Calculated properties

At the r2SCAN+rVV10 level, a neutral Y atom on Al's site in clean 2×2-reconstructed AlN(0001) with aluminum adatoms (simulation cell of area 1.00 nm²) (remark: includes a rearrangement of the surface) shows a mean length of the Y atom's bonds to the host (in an adatom's place) of 2.97 Å, a mean length of the Y atom's bonds to the host (in the top atomic layer (a site that bears an adatom)) of 2.48 Å, a mean length of the Y atom's bonds to the host (in the top atomic layer (a threefold site)) of 2.30 Å, a mean length of the Y atom's bonds to the host (in the third atomic layer) of 2.21 Å and a mean length of the Y atom's bonds to the host (in the fifth atomic layer) of 2.19 Å.